Simulation summary

When N trapped at a vacancy in Au in Fm-3m, no. 225 (equilibrium vacancies, 1 bar N2, compound formation excluded) is calculated with RPBE on rescaled r2SCAN geometries (remark: not checked against measurements), the log10 of the equilibrium concentration of dissolved N in atoms per host atom at 100 °C is -60.5, the log10 of the equilibrium concentration of dissolved N in atoms per host atom at 400 °C is -35.0 and the log10 of the equilibrium concentration of dissolved N in atoms per host atom at 800 °C is -23.1. We ran r2SCAN+rVV10 on rescaled r2SCAN geometries on interstitial N in NbAl3 in I4/mmm (under 1 bar of N2, if no compound forms) (remark: not checked against measurements) and found that its log10 of the equilibrium concentration of dissolved N in atoms per host atom at 100 °C is -12.6, its log10 of the equilibrium concentration of dissolved N in atoms per host atom at 400 °C is -9.1 and its log10 of the equilibrium concentration of dissolved N in atoms per host atom at 800 °C is -7.4.